DFT results

rev-vdW-DF2 predicts that solid Ir(C13H19)(cod) (C13H19 has SMILES C=C(C)[CH-]C1=CCC2CC1C2(C)C) (P21 molecular crystal, primitive cell of 4 formula units) (remark: this method missed its lab check on differences between like compounds; this functional's sublimation energies depend on the pseudopotentials) has a vibrationless sublimation energy Δ_subE at 0 K of 125.7 kJ/mol, an approximate solid-to-gas enthalpy change at 298 K (static energy change − 2RT) of 120.7 kJ/mol, an energy cost of breaking up the lattice into free molecules without geometry relaxation of 128.3 kJ/mol and an energy change on relaxing an isolated molecule from its crystal geometry of -2.6 kJ/mol.
r2SCAN+rVV10//rev-vdW-DF2 predicts that solid-state La(C5H5)3 (molecules joined by long bonds, space group P21/c, 8 formula units per primitive cell, hypothetical packing copied from the Ho analogue) (remark: the same calculation in rev-vdW-DF2 missed its lab check on differences between like compounds) has a vibrationless sublimation energy Δ_subE at 0 K of 159.4 kJ/mol and an approximate solid-to-gas enthalpy change at 298 K (static energy change − 2RT) of 154.4 kJ/mol.
PBE0-D4//rev-vdW-DF2 gives solid MgNb2(C2H6O)2(OEt)12 (C2H6O has SMILES CCO) (molecular crystal, space group P-1, 1 formula unit per primitive cell, an ordered model of a disordered crystal) (remark: the same calculation in rev-vdW-DF2 missed its lab check on differences between like compounds) a vibrationless sublimation energy Δ_subE at 0 K of 133.1 kJ/mol, an approximate solid-to-gas enthalpy change at 298 K (static energy change − 2RT) of 128.2 kJ/mol and a dispersion component (D4) of the static energy of sublimation of 190.3 kJ/mol.
rev-vdW-DF2 gives the sublimation Ga2(OtBu)6(s) → Ga2(OtBu)6(g) (molecular crystal, space group P-1, 1 formula unit per primitive cell, hypothetical packing copied from the In analogue, an ordered model of a disordered crystal) (remark: this method missed its lab check on differences between like compounds; this functional's sublimation energies depend on the pseudopotentials) a vibrationless sublimation energy Δ_subE at 0 K of 144.5 kJ/mol, an enthalpy of sublimation at 298 K of 141.1 kJ/mol, an energy cost of breaking up the lattice into free molecules without geometry relaxation of 149.6 kJ/mol and an energy change on relaxing an isolated molecule from its crystal geometry of -5.2 kJ/mol.
r2SCAN-D4//rev-vdW-DF2 predicts that solid Rh(C5H4NO2)(CO)2 (C5H4NO2 has SMILES O=c1ccccn1[O-]) (molecular crystal in the P21/c structure, primitive cell of 4 formula units) (remark: the same calculation in rev-vdW-DF2 missed its lab check on differences between like compounds) has a vibrationless sublimation energy Δ_subE at 0 K of 106.9 kJ/mol, an approximate solid-to-gas enthalpy change at 298 K (static energy change − 2RT) of 101.9 kJ/mol and a dispersion component (D4) of the static energy of sublimation of 54.8 kJ/mol.
rev-vdW-DF2 gives solid Co(hmds)(tmeda)(C4H14NSi2) (C4H14NSi2 has SMILES C[SiH](C)[N-][SiH](C)C) (P21 molecular crystal, primitive cell of 2 formula units) (remark: this method missed its lab check on differences between like compounds; this functional's sublimation energies depend on the pseudopotentials) a vibrationless sublimation energy Δ_subE at 0 K of 142.2 kJ/mol, an approximate solid-to-gas enthalpy change at 298 K (static energy change − 2RT) of 137.2 kJ/mol, an energy cost of breaking up the lattice into free molecules without geometry relaxation of 149.5 kJ/mol and an energy change on relaxing an isolated molecule from its crystal geometry of -7.3 kJ/mol.
rev-vdW-DF2 gives solid Cu(C7H10F6NO)2 (C7H10F6NO has SMILES CNC(C)CC([O-])(C(F)(F)F)C(F)(F)F) (molecular crystal in the P2/c structure, primitive cell of 2 formula units) (remark: this method missed its lab check on differences between like compounds; this functional's sublimation energies depend on the pseudopotentials) a vibrationless sublimation energy Δ_subE at 0 K of 123.4 kJ/mol, an enthalpy of sublimation at 298 K of 117.6 kJ/mol, an energy cost of breaking up the lattice into free molecules without geometry relaxation of 144.1 kJ/mol and an energy change on relaxing an isolated molecule from its crystal geometry of -20.7 kJ/mol.
r2SCAN-D4//rev-vdW-DF2 gives solid B3N3H6 (SMILES B1NBNBN1) (molecular crystal, space group P43212, 4 formula units per primitive cell) (remark: the same calculation in rev-vdW-DF2 missed its lab check on differences between like compounds) a vibrationless sublimation energy Δ_subE at 0 K of 52.1 kJ/mol, an enthalpy of sublimation at 298 K of 47.4 kJ/mol and a dispersion component (D4) of the static energy of sublimation of 27.4 kJ/mol.
PBE0-D4//rev-vdW-DF2 gives the sublimation 1/4 Zn4(C2H7N2)4(Et)4(s) → ZnC4H12N2(g) (C2H7N2 has SMILES CN(C)[NH-]) (molecular crystal in the P21/c structure, primitive cell of 4 formula units) (remark: the same calculation in rev-vdW-DF2 missed its lab check on differences between like compounds) a vibrationless sublimation energy Δ_subE at 0 K of 164.1 kJ/mol and an approximate solid-to-gas enthalpy change at 298 K (static energy change − 2RT) of 159.2 kJ/mol.
r2SCAN+rVV10//rev-vdW-DF2 predicts that solid Cu(C9H13N2)2 (C9H13N2 has SMILES C(=C1CCC[N-]1)C1=NCCC1) (molecular crystal in the C2/c structure, primitive cell of 4 formula units) (remark: the same calculation in rev-vdW-DF2 missed its lab check on differences between like compounds) has a vibrationless sublimation energy Δ_subE at 0 K of 147.0 kJ/mol and an approximate solid-to-gas enthalpy change at 298 K (static energy change − 2RT) of 142.0 kJ/mol.
r2SCAN-D4//rev-vdW-DF2 predicts that the sublimation 1/2 Al2(dmap)2(Me)4(s) → AlC7H18NO(g) (molecular crystal, space group P21/c, 4 formula units per primitive cell, hypothetical packing copied from the In analogue, an ordered model of a disordered crystal) (remark: the same calculation in rev-vdW-DF2 missed its lab check on differences between like compounds) has a vibrationless sublimation energy Δ_subE at 0 K of 120.0 kJ/mol and an approximate solid-to-gas enthalpy change at 298 K (static energy change − 2RT) of 115.0 kJ/mol.
r2SCAN-D4//rev-vdW-DF2 predicts that solid Zn(ptac)2(CH4O)2 (CH4O has SMILES CO) (molecular solid crystallizing in P-1, primitive cell containing 1 formula unit) (remark: the same calculation in rev-vdW-DF2 missed its lab check on differences between like compounds) has a vibrationless sublimation energy Δ_subE at 0 K of 178.8 kJ/mol, an approximate solid-to-gas enthalpy change at 298 K (static energy change − 2RT) of 173.8 kJ/mol and a dispersion component (D4) of the static energy of sublimation of 87.4 kJ/mol.
r2SCAN-D4//rev-vdW-DF2 predicts that solid Al(C19H36N3)Cl2 (C19H36N3 has SMILES CC(C)N(C(=NC1CCCCC1)[N-]C1CCCCC1)C(C)C) (molecular crystal in the C2/c structure, primitive cell of 2 formula units) (remark: the same calculation in rev-vdW-DF2 missed its lab check on differences between like compounds) has a vibrationless sublimation energy Δ_subE at 0 K of 139.5 kJ/mol, an approximate solid-to-gas enthalpy change at 298 K (static energy change − 2RT) of 134.6 kJ/mol and a dispersion component (D4) of the static energy of sublimation of 83.1 kJ/mol.
PBE0-D4//rev-vdW-DF2 gives solid Zr(C5H5)2(CH3Se)2 (CH3Se has SMILES C[Se-]) (molecular crystal, space group P41212, 4 formula units per primitive cell, hypothetical packing copied from the Hf analogue) (remark: the same calculation in rev-vdW-DF2 missed its lab check on differences between like compounds) a vibrationless sublimation energy Δ_subE at 0 K of 115.0 kJ/mol, an approximate solid-to-gas enthalpy change at 298 K (static energy change − 2RT) of 110.0 kJ/mol and a dispersion component (D4) of the static energy of sublimation of 106.4 kJ/mol.
rev-vdW-DF2 predicts that solid Hf(C14H20NSi2)(NMe2) (C14H20NSi2 has SMILES C[Si](C)([N-][Si](C)(C)[c-]1cccc1)[c-]1cccc1) (molecular crystal, space group P21/c, 4 formula units per primitive cell, hypothetical packing copied from the Zr analogue) (remark: this method missed its lab check on differences between like compounds; this functional's sublimation energies depend on the pseudopotentials) has a vibrationless sublimation energy Δ_subE at 0 K of 120.3 kJ/mol, an approximate solid-to-gas enthalpy change at 298 K (static energy change − 2RT) of 115.3 kJ/mol, an energy cost of breaking up the lattice into free molecules without geometry relaxation of 123.3 kJ/mol and an energy change on relaxing an isolated molecule from its crystal geometry of -3.0 kJ/mol.
PBE0-D4//rev-vdW-DF2 predicts that solid-state V(C5H5)2 (molecular crystal in the P21/c structure, primitive cell of 2 formula units) (remark: the same calculation in rev-vdW-DF2 missed its lab check on differences between like compounds) has a vibrationless sublimation energy Δ_subE at 0 K of 74.3 kJ/mol, an enthalpy of sublimation at 298 K of 68.4 kJ/mol and a dispersion component (D4) of the static energy of sublimation of 77.6 kJ/mol.
PBE0-D4//rev-vdW-DF2 predicts that the sublimation 1/4 Cu4(C6H15SSi)4(s) → CuC6H15SSi(g) (C6H15SSi has SMILES CC(C)(C)[Si](C)(C)[S-]) (molecular crystal, space group P-1, 2 formula units per primitive cell) (remark: the same calculation in rev-vdW-DF2 missed its lab check on differences between like compounds) has a vibrationless sublimation energy Δ_subE at 0 K of 267.5 kJ/mol and an approximate solid-to-gas enthalpy change at 298 K (static energy change − 2RT) of 262.6 kJ/mol.
rev-vdW-DF2 gives the sublimation Al2(C8H15N2)2(Me)4(s) → Al2(C8H15N2)2(Me)4(g) (C8H15N2 has SMILES CC(C)(C)N=C1CCC[N-]1) (molecular crystal in the P21/c structure, primitive cell of 4 formula units) (remark: this method missed its lab check on differences between like compounds; this functional's sublimation energies depend on the pseudopotentials) a vibrationless sublimation energy Δ_subE at 0 K of 147.5 kJ/mol, an approximate solid-to-gas enthalpy change at 298 K (static energy change − 2RT) of 142.5 kJ/mol, an energy cost of breaking up the lattice into free molecules without geometry relaxation of 154.4 kJ/mol and an energy change on relaxing an isolated molecule from its crystal geometry of -6.9 kJ/mol.
rev-vdW-DF2 gives the sublimation 1/2 Ga2(C6H14NO)2(Me)4(s) → GaC8H20NO(g) (C6H14NO has SMILES CNCC(C)(C)C[O-]) (P21/c molecular solid, 2 f.u. in each primitive cell, hypothetical packing borrowed from the analogous aluminum compound) (remark: this method missed its lab check on differences between like compounds; this functional's sublimation energies depend on the pseudopotentials) a vibrationless sublimation energy Δ_subE at 0 K of 104.6 kJ/mol and an approximate solid-to-gas enthalpy change at 298 K (static energy change − 2RT) of 99.7 kJ/mol.
r2SCAN-D4//rev-vdW-DF2 gives solid Ru(C5Me5)(C6H9O) (C6H9O has SMILES C=C(C)C=C(C)[O-]) (P212121 molecular crystal, primitive cell of 4 formula units) (remark: the same calculation in rev-vdW-DF2 missed its lab check on differences between like compounds) a vibrationless sublimation energy Δ_subE at 0 K of 103.4 kJ/mol, an approximate solid-to-gas enthalpy change at 298 K (static energy change − 2RT) of 98.4 kJ/mol and a dispersion component (D4) of the static energy of sublimation of 64.9 kJ/mol.
PBE0-D4//rev-vdW-DF2 predicts that solid Ga2(C10H22N2O2)(Me)4 (C10H22N2O2 has SMILES CC(C)(C)N([O-])CCN([O-])C(C)(C)C) (molecular crystal in the C2/c structure, primitive cell of 2 formula units) (remark: the same calculation in rev-vdW-DF2 missed its lab check on differences between like compounds) has a vibrationless sublimation energy Δ_subE at 0 K of 104.4 kJ/mol, an approximate solid-to-gas enthalpy change at 298 K (static energy change − 2RT) of 99.5 kJ/mol and a dispersion component (D4) of the static energy of sublimation of 113.0 kJ/mol.
rev-vdW-DF2 gives the sublimation 1/2 Li2(hmds)2(C4H10O)2(s) → LiC10H28NOSi2(g) (C4H10O has SMILES CCOCC) (molecular crystal, space group P-4n2, 2 formula units per primitive cell) (remark: this method missed its lab check on differences between like compounds; this functional's sublimation energies depend on the pseudopotentials) a vibrationless sublimation energy Δ_subE at 0 K of 158.4 kJ/mol and an approximate solid-to-gas enthalpy change at 298 K (static energy change − 2RT) of 153.4 kJ/mol.
r2SCAN+rVV10//rev-vdW-DF2 predicts that the sublimation Pr(C2H12B2N)3(s) → Pr(C2H12B2N)3(g) (C2H12B2N has SMILES [BH3-][N+]([BH3-])(C)C) (chain-type crystal, SG P21/c, 4 f.u./primitive cell) (remark: the same calculation in rev-vdW-DF2 missed its lab check on differences between like compounds) has a vibrationless sublimation energy Δ_subE at 0 K of 220.7 kJ/mol and an approximate solid-to-gas enthalpy change at 298 K (static energy change − 2RT) of 215.7 kJ/mol.
r2SCAN-D4//rev-vdW-DF2 predicts that solid Co(C6H10O)(C5H5) (C6H10O has SMILES C=CCOCC=C) (molecular crystal in the P21/c structure, primitive cell of 4 formula units) (remark: the same calculation in rev-vdW-DF2 missed its lab check on differences between like compounds) has a vibrationless sublimation energy Δ_subE at 0 K of 93.2 kJ/mol, an approximate solid-to-gas enthalpy change at 298 K (static energy change − 2RT) of 88.3 kJ/mol and a dispersion component (D4) of the static energy of sublimation of 54.7 kJ/mol.
rev-vdW-DF2 gives solid Y(C9H19N2)(C5Me5)2 (C9H19N2 has SMILES CCC(=NC(C)C)[N-]C(C)C) (molecular crystal in the P21/c structure, primitive cell of 4 formula units) (remark: this method missed its lab check on differences between like compounds; this functional's sublimation energies depend on the pseudopotentials) a vibrationless sublimation energy Δ_subE at 0 K of 152.4 kJ/mol, an approximate solid-to-gas enthalpy change at 298 K (static energy change − 2RT) of 147.5 kJ/mol, an energy cost of breaking up the lattice into free molecules without geometry relaxation of 157.2 kJ/mol and an energy change on relaxing an isolated molecule from its crystal geometry of -4.8 kJ/mol.
r2SCAN+rVV10//rev-vdW-DF2 gives solid copper 2,4-pentanedionate (Cu(C5H7O2)2) (molecular crystal in the P21/c structure, primitive cell of 2 formula units) (remark: the same calculation in rev-vdW-DF2 missed its lab check on differences between like compounds) a vibrationless sublimation energy Δ_subE at 0 K of 141.9 kJ/mol and an enthalpy of sublimation at 298 K of 137.6 kJ/mol.
r2SCAN-D4//rev-vdW-DF2 gives solid Hf(mmp)2(OtBu)2 (molecular crystal, space group P212121, 4 formula units per primitive cell, an ordered model of a disordered crystal) (remark: the same calculation in rev-vdW-DF2 missed its lab check on differences between like compounds) a vibrationless sublimation energy Δ_subE at 0 K of 112.9 kJ/mol, an approximate solid-to-gas enthalpy change at 298 K (static energy change − 2RT) of 108.0 kJ/mol and a dispersion component (D4) of the static energy of sublimation of 77.2 kJ/mol.
r2SCAN-D4//rev-vdW-DF2 gives the sublimation 1/2 Al2(OSiMe3)2H4(s) → AlC3H11OSi(g) (molecular crystal in the C2/c structure, primitive cell of 2 formula units) (remark: the same calculation in rev-vdW-DF2 missed its lab check on differences between like compounds) a vibrationless sublimation energy Δ_subE at 0 K of 185.9 kJ/mol and an approximate solid-to-gas enthalpy change at 298 K (static energy change − 2RT) of 180.9 kJ/mol.
r2SCAN+rVV10//rev-vdW-DF2 gives the sublimation 1/2 Al2I6(s) → AlI3(g) (molecular crystal, space group P21/c, 2 formula units per primitive cell) (remark: the same calculation in rev-vdW-DF2 missed its lab check on differences between like compounds) a vibrationless sublimation energy Δ_subE at 0 K of 109.7 kJ/mol and an enthalpy of sublimation at 298 K of 104.9 kJ/mol.
r2SCAN-D4//rev-vdW-DF2 gives the sublimation 1/2 Al2(C4H7O3)2(Me)4(s) → AlC6H13O3(g) (C4H7O3 has SMILES COC(=O)C(C)[O-]) (P21/c molecular solid, 2 f.u. in each primitive cell, hypothetical packing borrowed from the analogous gallium compound) (remark: the same calculation in rev-vdW-DF2 missed its lab check on differences between like compounds) a vibrationless sublimation energy Δ_subE at 0 K of 141.8 kJ/mol and an enthalpy of sublimation at 298 K of 134.6 kJ/mol.
PBE0-D4//rev-vdW-DF2 gives the sublimation 1/2 Zn2(C14H25N2Si)2(Me)2(s) → ZnC15H28N2Si(g) (C14H25N2Si has SMILES CC(C)C(C)(C)[Si](C)(C)[N-]Cc1ccccn1) (molecular crystal in the P21/c structure, primitive cell of 2 formula units) (remark: the same calculation in rev-vdW-DF2 missed its lab check on differences between like compounds) a vibrationless sublimation energy Δ_subE at 0 K of 135.6 kJ/mol and an approximate solid-to-gas enthalpy change at 298 K (static energy change − 2RT) of 130.7 kJ/mol.
r2SCAN-D4//rev-vdW-DF2 predicts that the sublimation 1/2 Cu2(C11H23N2O)2(s) → CuC11H23N2O(g) (C11H23N2O has SMILES CC(C)N=C([N-]C(C)C)OC(C)(C)C) (molecular crystal, orthorhombic, Pbca, Z = 4) (remark: the same calculation in rev-vdW-DF2 missed its lab check on differences between like compounds) has a vibrationless sublimation energy Δ_subE at 0 K of 318.1 kJ/mol and an enthalpy of sublimation at 298 K of 311.0 kJ/mol.